Calculated properties

[HSE06] an O vacancy near the interface of orthorhombic Hf0.5Zr0.5O2(100) on amorphous SiO2, 5.7 Å into the orthorhombic Hf0.5Zr0.5O2 from interface 2, at a site bonded to 2 Hf + 1 Zr (remark: one site in one model; a metastable level; this method missed its lab check): trap level E_t(0/-1) referenced to E_V of orthorhombic Hf0.5Zr0.5O2 = 5.06 eV, transition level below conduction band of orthorhombic Hf0.5Zr0.5O2 (0/-1) = 0.51 eV, (0/-1) charge transition level above the VBM of amorphous SiO2 = 5.43 eV, trap level (0/-1) below E_C of a-SiO2 = 2.04 eV, trap level E_t(-1/-2) referenced to E_V of orthorhombic Hf0.5Zr0.5O2 = 4.93 eV, transition level below conduction band of orthorhombic Hf0.5Zr0.5O2 (-1/-2) = 0.63 eV